Computed values

atomic Br adsorbed on Mo(110) precovered with 6.2 Br per nm², 1.12 nm² cell by rev-vdW-DF2 -> shortest Br–Mo bond length between adsorbate and surface 2.60 Å